Relaxed structures from a DFT study of CHOH adsorbed on Rh(211) precovered with 1.7 acac per nm²

They can include metastable forms and reference structures, such as a clean host or a free molecule. Learned potentials proposed many of the starting structures, and made any amorphous part.

A slab (C16H23O7Rh120), relaxed in rev-vdW-DF2 with the first 60 atoms held:
166
Lattice="13.4753 0 0 -2.6951 13.2031 0 0 0 25" pbc="T T F"
Rh 6.738 0 6
Rh -0.27 1.32 6
Rh 6.199 2.641 6
Rh -0.808 3.961 6
Rh 5.66 5.281 6
Rh -1.347 6.601 6
Rh 5.121 7.922 6
Rh -1.887 9.242 6
Rh 4.582 10.562 6
Rh -2.426 11.883 6
Rh 2.156 0.44 6.778
Rh 8.624 1.76 6.778
Rh 1.617 3.081 6.778
Rh 8.085 4.401 6.778
Rh 1.078 5.721 6.778
Rh 7.546 7.042 6.778
Rh 0.539 8.362 6.778
Rh 7.007 9.682 6.778
Rh 0 11.002 6.778
Rh 6.468 12.323 6.778
Rh 11.05 0.88 7.556
Rh 4.043 2.2 7.556
Rh 10.511 3.521 7.556
Rh 3.504 4.841 7.556
Rh 9.972 6.161 7.556
Rh 2.965 7.482 7.556
Rh 9.433 8.802 7.556
Rh 2.426 10.122 7.556
Rh 8.894 11.443 7.556
Rh 1.887 12.763 7.556
Rh 0 0 8.334
Rh 6.468 1.32 8.334
Rh -0.539 2.641 8.334
Rh 5.929 3.961 8.334
Rh -1.078 5.281 8.334
Rh 5.39 6.601 8.334
Rh -1.617 7.922 8.334
Rh 4.851 9.242 8.334
Rh -2.156 10.562 8.334
Rh 4.312 11.883 8.334
Rh 8.894 0.44 9.112
Rh 1.887 1.76 9.112
Rh 8.355 3.081 9.112
Rh 1.347 4.401 9.112
Rh 7.816 5.721 9.112
Rh 0.808 7.042 9.112
Rh 7.277 8.362 9.112
Rh 0.27 9.682 9.112
Rh 6.738 11.002 9.112
Rh -0.269 12.323 9.112
Rh 4.312 0.88 9.89
Rh 10.78 2.2 9.89
Rh 3.773 3.521 9.89
Rh 10.241 4.841 9.89
Rh 3.234 6.161 9.89
Rh 9.702 7.482 9.89
Rh 2.695 8.802 9.89
Rh 9.163 10.122 9.89
Rh 2.156 11.443 9.89
Rh 8.624 12.763 9.89
Rh 13.182 1.318 10.65
Rh 6.185 2.636 10.646
Rh 12.644 3.956 10.646
Rh 5.64 5.279 10.646
Rh 11.576 9.237 10.645
Rh 11.033 11.879 10.644
Rh 12.105 6.598 10.654
Rh 5.095 7.922 10.656
Rh 4.562 10.556 10.653
Rh 4.015 13.199 10.655
Rh 2.136 0.432 11.395
Rh 8.597 1.746 11.408
Rh 1.591 3.078 11.392
Rh 8.072 4.406 11.397
Rh 1.048 5.721 11.396
Rh 7.52 7.037 11.399
Rh 0.513 8.363 11.43
Rh 6.985 9.681 11.395
Rh -0.011 10.99 11.414
Rh 6.435 12.319 11.405
Rh 11.061 0.85 12.223
Rh 4.047 2.207 12.181
Rh 10.513 3.518 12.181
Rh 3.503 4.847 12.205
Rh 9.98 6.194 12.218
Rh 2.97 7.47 12.242
Rh 9.434 8.809 12.18
Rh 2.425 10.116 12.203
Rh 8.885 11.447 12.204
Rh 1.889 12.774 12.237
Rh 6.457 1.325 13.038
Rh -0.535 2.632 13.028
Rh 5.962 3.975 12.997
Rh 12.387 5.277 13.024
Rh 5.392 6.605 13.009
Rh 11.848 7.922 13.022
Rh 4.869 9.249 13.037
Rh -2.137 10.574 12.984
Rh 4.304 11.883 13.023
Rh -2.687 13.199 13.009
Rh 8.875 0.441 13.71
Rh 1.857 1.761 13.672
Rh 8.321 3.074 13.689
Rh 1.319 4.394 13.684
Rh 7.825 5.73 13.704
Rh 0.783 6.997 13.686
Rh 7.253 8.356 13.683
Rh 6.709 11.008 13.692
Rh -0.275 12.341 13.682
Rh 0.244 9.691 13.763
Rh 3.788 3.513 14.437
Rh 9.165 10.113 14.428
Rh 4.256 0.899 14.499
Rh 10.712 2.234 14.479
Rh 10.202 4.784 14.48
Rh 3.213 6.123 14.483
Rh 9.665 7.489 14.513
Rh 2.631 8.778 14.489
Rh 2.152 11.439 14.455
Rh 8.622 12.742 14.49
H -0.546 4.025 15.521
O -0.281 9.427 15.815
C 11.093 3.638 15.915
H 6.618 5.378 16.238
H -1.669 12.467 16.161
O 12.359 3.896 16.328
H 5.671 6.898 16.281
H 11.062 10.18 16.315
O 3.898 1.414 16.424
H 5.597 3.291 16.421
C 4.575 3.686 16.412
O 9.582 8.112 16.441
C 10.001 10.454 16.351
O 2.209 11.056 16.42
C 3.529 2.688 16.51
C 4.471 5.126 16.502
C 1.884 8.639 16.506
C 0.428 8.661 16.526
C 9.079 9.349 16.512
C 2.711 9.839 16.514
H 4.784 10.391 16.504
C 9.735 11.885 16.482
H -0.099 0.61 16.564
H 1.411 2.354 16.604
O 3.356 5.788 16.564
O 8.548 12.405 16.559
C 5.756 5.887 16.701
H 7.027 8.767 16.692
H 10.455 3.498 16.81
C -2.547 12.763 16.76
H 2.33 7.779 17.015
C 2.18 2.947 17.12
H 1.916 4.01 17.087
H 4.478 8.721 17.092
C 4.104 9.753 17.086
H 7.338 10.493 17.095
H -0.007 6.674 17.156
C 7.729 9.471 17.161
C -0.278 7.706 17.444
H -1.365 7.823 17.364
H 5.95 5.969 17.786
H -2.27 12.654 17.825
H 4.085 10.136 18.121
H 2.207 2.613 18.173
H 7.828 9.19 18.225
H 0.058 7.843 18.484

A slab (C16H23O7Rh120), relaxed in rev-vdW-DF2 with the first 60 atoms held:
166
Lattice="13.4753 0 0 -2.6951 13.2031 0 0 0 25" pbc="T T F"
Rh 6.738 0 6
Rh -0.27 1.32 6
Rh 6.199 2.641 6
Rh -0.808 3.961 6
Rh 5.66 5.281 6
Rh -1.347 6.601 6
Rh 5.121 7.922 6
Rh -1.887 9.242 6
Rh 4.582 10.562 6
Rh -2.426 11.883 6
Rh 2.156 0.44 6.778
Rh 8.624 1.76 6.778
Rh 1.617 3.081 6.778
Rh 8.085 4.401 6.778
Rh 1.078 5.721 6.778
Rh 7.546 7.042 6.778
Rh 0.539 8.362 6.778
Rh 7.007 9.682 6.778
Rh 0 11.002 6.778
Rh 6.468 12.323 6.778
Rh 11.05 0.88 7.556
Rh 4.043 2.2 7.556
Rh 10.511 3.521 7.556
Rh 3.504 4.841 7.556
Rh 9.972 6.161 7.556
Rh 2.965 7.482 7.556
Rh 9.433 8.802 7.556
Rh 2.426 10.122 7.556
Rh 8.894 11.443 7.556
Rh 1.887 12.763 7.556
Rh 0 0 8.334
Rh 6.468 1.32 8.334
Rh -0.539 2.641 8.334
Rh 5.929 3.961 8.334
Rh -1.078 5.281 8.334
Rh 5.39 6.601 8.334
Rh -1.617 7.922 8.334
Rh 4.851 9.242 8.334
Rh -2.156 10.562 8.334
Rh 4.312 11.883 8.334
Rh 8.894 0.44 9.112
Rh 1.887 1.76 9.112
Rh 8.355 3.081 9.112
Rh 1.347 4.401 9.112
Rh 7.816 5.721 9.112
Rh 0.808 7.042 9.112
Rh 7.277 8.362 9.112
Rh 0.27 9.682 9.112
Rh 6.738 11.002 9.112
Rh -0.269 12.323 9.112
Rh 4.312 0.88 9.89
Rh 10.78 2.2 9.89
Rh 3.773 3.521 9.89
Rh 10.241 4.841 9.89
Rh 3.234 6.161 9.89
Rh 9.702 7.482 9.89
Rh 2.695 8.802 9.89
Rh 9.163 10.122 9.89
Rh 2.156 11.443 9.89
Rh 8.624 12.763 9.89
Rh 13.18 1.317 10.649
Rh 6.18 2.639 10.649
Rh 12.647 3.957 10.645
Rh 5.633 5.277 10.649
Rh 11.569 9.24 10.647
Rh 4.025 13.2 10.645
Rh 12.107 6.593 10.651
Rh 5.1 7.918 10.652
Rh 4.553 10.556 10.66
Rh 11.027 11.881 10.652
Rh 2.126 0.439 11.397
Rh 8.61 1.753 11.392
Rh 1.589 3.079 11.4
Rh 8.058 4.405 11.401
Rh 1.058 5.716 11.404
Rh 7.524 7.036 11.39
Rh 0.52 8.357 11.396
Rh 6.982 9.679 11.393
Rh -0.016 10.994 11.394
Rh 6.435 12.313 11.404
Rh 11.064 0.853 12.211
Rh 4.039 2.203 12.207
Rh 10.521 3.523 12.179
Rh 3.507 4.831 12.244
Rh 9.983 6.191 12.21
Rh 2.97 7.481 12.196
Rh 9.433 8.806 12.187
Rh 2.423 10.133 12.242
Rh 8.889 11.443 12.21
Rh 1.882 12.774 12.182
Rh 0.007 0.002 13.033
Rh 6.501 1.33 12.996
Rh 12.93 2.633 13.021
Rh 5.939 3.975 13.019
Rh -1.072 5.287 13.028
Rh 5.396 6.595 13.012
Rh -1.609 7.931 13.02
Rh 4.831 9.242 13.02
Rh 11.316 10.564 13.005
Rh 4.282 11.895 13.036
Rh 8.884 0.442 13.7
Rh 1.858 1.762 13.689
Rh 8.328 3.078 13.68
Rh 1.327 4.38 13.704
Rh 7.83 5.734 13.708
Rh 0.779 7.029 13.667
Rh 7.228 8.339 13.677
Rh 0.271 9.688 13.68
Rh 6.667 11.006 13.68
Rh -0.307 12.321 13.671
Rh 4.336 0.88 14.442
Rh 9.077 10.077 14.445
Rh 10.714 2.227 14.48
Rh 3.733 3.494 14.487
Rh 10.211 4.783 14.478
Rh 3.21 6.143 14.484
Rh 9.674 7.484 14.489
Rh 2.708 8.85 14.538
Rh 2.078 11.474 14.498
Rh 8.586 12.758 14.479
H -0.538 3.925 15.534
C 11.083 3.62 15.918
O 4.112 8.417 16.002
H 6.647 3.95 16.136
H -1.456 10.098 16.119
H 6.12 6.705 16.185
O 1.358 8.37 16.161
O 12.352 3.846 16.337
C 4.028 7.156 16.349
O 10.191 8.183 16.316
H 6.128 0.489 16.442
C 5.15 0.98 16.422
C 9.973 9.497 16.381
O 1.605 11.973 16.408
C 4.021 0.069 16.492
C 5.188 2.415 16.53
H 7.363 2.353 16.513
O 4.157 3.198 16.536
C 8.59 9.923 16.538
O 8.735 12.343 16.532
C 2.758 6.483 16.586
H -0.815 13.114 16.565
C 6.54 3.043 16.748
C 1.532 7.236 16.707
H 7.877 9.114 16.727
C 8.056 11.254 16.678
H 10.93 11.407 16.708
H 10.435 3.515 16.811
C 11.159 10.337 16.765
H 5.996 10.532 16.784
H 6.19 12.321 16.781
C 5.293 6.558 16.901
C 2.692 0.425 17.101
H 2.516 1.507 17.085
H 2.803 5.531 17.122
H 5.166 5.489 17.11
C 6.618 11.372 17.128
H -0.546 7.125 17.228
H 0.381 5.614 17.542
C 0.416 6.712 17.561
H 6.619 3.338 17.809
H 5.553 7.085 17.835
H -2.033 10.083 17.803
H 2.683 0.07 18.147
H 6.608 11.371 18.233
H 0.591 7.027 18.604

A slab (C16H23O7Rh120), relaxed in rev-vdW-DF2 with the first 60 atoms held:
166
Lattice="13.4753 0 0 -2.6951 13.2031 0 0 0 25" pbc="T T F"
Rh 6.738 0 6
Rh -0.27 1.32 6
Rh 6.199 2.641 6
Rh -0.808 3.961 6
Rh 5.66 5.281 6
Rh -1.347 6.601 6
Rh 5.121 7.922 6
Rh -1.887 9.242 6
Rh 4.582 10.562 6
Rh -2.426 11.883 6
Rh 2.156 0.44 6.778
Rh 8.624 1.76 6.778
Rh 1.617 3.081 6.778
Rh 8.085 4.401 6.778
Rh 1.078 5.721 6.778
Rh 7.546 7.042 6.778
Rh 0.539 8.362 6.778
Rh 7.007 9.682 6.778
Rh 0 11.002 6.778
Rh 6.468 12.323 6.778
Rh 11.05 0.88 7.556
Rh 4.043 2.2 7.556
Rh 10.511 3.521 7.556
Rh 3.504 4.841 7.556
Rh 9.972 6.161 7.556
Rh 2.965 7.482 7.556
Rh 9.433 8.802 7.556
Rh 2.426 10.122 7.556
Rh 8.894 11.443 7.556
Rh 1.887 12.763 7.556
Rh 0 0 8.334
Rh 6.468 1.32 8.334
Rh -0.539 2.641 8.334
Rh 5.929 3.961 8.334
Rh -1.078 5.281 8.334
Rh 5.39 6.601 8.334
Rh -1.617 7.922 8.334
Rh 4.851 9.242 8.334
Rh -2.156 10.562 8.334
Rh 4.312 11.883 8.334
Rh 8.894 0.44 9.112
Rh 1.887 1.76 9.112
Rh 8.355 3.081 9.112
Rh 1.347 4.401 9.112
Rh 7.816 5.721 9.112
Rh 0.808 7.042 9.112
Rh 7.277 8.362 9.112
Rh 0.27 9.682 9.112
Rh 6.738 11.002 9.112
Rh -0.269 12.323 9.112
Rh 4.312 0.88 9.89
Rh 10.78 2.2 9.89
Rh 3.773 3.521 9.89
Rh 10.241 4.841 9.89
Rh 3.234 6.161 9.89
Rh 9.702 7.482 9.89
Rh 2.695 8.802 9.89
Rh 9.163 10.122 9.89
Rh 2.156 11.443 9.89
Rh 8.624 12.763 9.89
Rh 6.181 2.637 10.644
Rh 12.114 6.597 10.646
Rh 5.1 7.918 10.648
Rh 11.568 9.24 10.648
Rh 4.029 13.198 10.645
Rh 13.186 1.314 10.653
Rh 12.639 3.957 10.656
Rh 5.635 5.279 10.65
Rh 4.559 10.559 10.654
Rh 11.024 11.883 10.656
Rh 2.133 0.439 11.395
Rh 8.613 1.748 11.413
Rh 1.583 3.077 11.404
Rh 8.065 4.393 11.394
Rh 1.051 5.707 11.407
Rh 7.522 7.04 11.39
Rh 0.526 8.366 11.396
Rh 6.98 9.683 11.395
Rh -0.027 10.997 11.398
Rh 6.441 12.324 11.429
Rh 11.048 0.874 12.203
Rh 4.034 2.203 12.204
Rh 10.512 3.533 12.237
Rh 3.514 4.81 12.224
Rh 9.976 6.168 12.182
Rh 2.966 7.479 12.186
Rh 9.428 8.808 12.208
Rh 2.432 10.154 12.219
Rh 8.899 11.432 12.243
Rh 1.888 12.769 12.179
Rh 0.017 0.006 13.037
Rh 6.486 1.332 12.984
Rh 12.929 2.641 13.023
Rh 5.935 3.957 13.009
Rh 12.387 5.287 13.04
Rh 5.396 6.595 13.026
Rh -1.583 7.935 12.999
Rh 4.843 9.239 13.023
Rh -2.154 10.566 13.01
Rh 4.3 11.884 13.022
Rh 1.858 1.765 13.693
Rh 8.347 3.099 13.681
Rh 1.325 4.398 13.709
Rh 7.785 5.722 13.669
Rh 0.776 7.035 13.692
Rh 7.242 8.355 13.682
Rh 0.273 9.692 13.703
Rh 6.71 10.961 13.685
Rh -0.293 12.316 13.682
Rh 8.867 0.45 13.761
Rh 4.313 0.869 14.429
Rh 9.712 7.474 14.435
Rh 10.775 2.2 14.453
Rh 3.767 3.498 14.491
Rh 10.181 4.861 14.5
Rh 3.178 6.191 14.469
Rh 2.666 8.749 14.476
Rh 9.141 10.086 14.484
Rh 2.116 11.447 14.512
Rh 8.561 12.742 14.489
O 8.345 0.194 15.818
C 3.558 7.59 15.899
H 4.618 7.819 16.104
H 6.955 3.204 16.171
H -0.979 9.36 16.226
H 6.205 0.925 16.323
H -1.93 10.873 16.308
C 5.144 1.201 16.356
O 10.822 1.83 16.421
O 9.789 5.376 16.421
H 11.484 7.257 16.445
C 10.463 7.651 16.422
O 2.028 12.063 16.442
C 4.221 0.097 16.512
C 11.331 0.617 16.517
H -0.072 1.178 16.501
C 4.88 2.631 16.485
H 7.296 6.323 16.535
C 9.416 6.651 16.498
C 10.354 9.091 16.504
C 6.362 12.624 16.519
C 7.818 12.616 16.51
O 3.694 3.154 16.56
H 5.831 4.556 16.558
O 9.235 9.748 16.567
C -1.838 9.855 16.708
H -0.528 12.72 16.681
C 6.075 3.506 16.764
H 1.976 7.219 16.918
H 7.795 7.973 17.047
H 8.269 11.758 17.018
C 12.726 0.54 17.087
H 2.479 1.242 17.091
C 8.053 6.908 17.08
O 2.911 7.447 17.096
H 10.41 12.713 17.096
C 2.868 0.219 17.156
H 6.026 10.634 17.204
H 4.575 11.695 17.274
C 5.661 11.652 17.424
H 6.345 3.405 17.831
H -1.634 9.917 17.792
H 12.707 0.927 18.12
H 8.053 6.564 18.13
H 0.268 13.137 18.22
H 5.913 11.858 18.477
